First-principles data

gaseous AsHI, name: hydridoiodoarsenic by ωB97M-V//ωB97X-D3(BJ) => proportion of As 4p character in the extra electron's orbital in the optimised anion structure 91 %, proportion of I 5p character in the extra electron's orbital in the optimised anion structure 8 %, root-mean-square orbital radius r_rms of the excess electron (relaxed anion) 1.9 angstrom
gaseous As2H4, name: diarsane by ωB97M-V//ωB97X-D3(BJ) => proportion of As 4p character in the extra electron's orbital in the optimised anion structure 93 %, excess-electron MO fraction outside the free atoms' occupied AO shells (optimized anion) 5 %, root-mean-square orbital radius r_rms of the excess electron (relaxed anion) 2.8 angstrom
gaseous AsCl2(NEtMe), name: dichloro(ethylmethylamino)arsine by ωB97M-V//ωB97X-D3(BJ) => proportion of As 4p character in the extra electron's orbital in the optimised anion structure 70 %, proportion of Cl 3p character in the extra electron's orbital in the optimised anion structure 15 %, proportion of N 2p character in the extra electron's orbital in the optimised anion structure 10 %, root-mean-square orbital radius r_rms of the excess electron (relaxed anion) 1.9 angstrom